CoNi5 (space group P-62m) (on the lattice of CoPd5) was studied in HSE03 (remark: doubtful: the run may have ended in a false, metastable or unconverged electronic or spin state), where its magnetic moment per atom equals 1.2 μ_B/atom.

D022 TaAl3 (+2.25% shear strain between [100] and [001]) was studied in DFT (PBEsol), where its density of electronic states g(E) within roughly 0.2 eV on either side of the Fermi level equals 0.169 states/eV per atom, its average Fermi velocity equals 3.270 10⁵ m/s, its energy relative to the unstrained structure equals 2.706 meV per atom and its shear stress τ equals 2.474 GPa.

Within PET-OMAD-S (machine-learned potential), YPdCu2 intermetallic (space group Fm-3m, #225) (remark: doubtful: the cell and its end members may not have kept one structure) is found to have an E_mix (ref. PdCu and YCu, both Pm-3m) of -145.7 meV per atom.

ScCo4Zn (space group F-43m) was studied in PET-OMat-S (machine-learned potential), where its bulk modulus B_0 equals 130 GPa.

Within r2SCAN meta-GGA, InAl3P3As (space group Amm2) (at 2 GPa) (remark: without LO-TO splitting) is found to have a maximum zone-center phonon frequency (no LO-TO splitting) of 431 cm-1.

the indium aluminum phosphide InAl4P5 (space group R3m, #160) (+1% biaxial strain in the (0001) plane, other dimensions held) was studied in PET-OMAD-S (machine-learned potential), where its energy relative to the unstrained structure equals 2.521 meV per atom and its mean in-plane stress (negative in compression) equals 1.838 GPa.

Ti3MoC2As2 (space group P3m1) was studied in HSE06 hybrid DFT (remark: doubtful: it includes the strain energy of another functional's geometry), where its formation enthalpy equals -0.9 eV atom⁻¹.

YCo2Ag (space group P4/mmm) (on the lattice of ScCo2Ag) was studied in HSE06 hybrid DFT, where its density of electronic states g(E) within roughly 0.2 eV on either side of the Fermi level equals 0.304 states/eV per atom, its spin polarisation of the electronic states near the Fermi level equals -80.44 % and its largest local magnetic moment (spin contribution) equals 1.417 Bohr magnetons.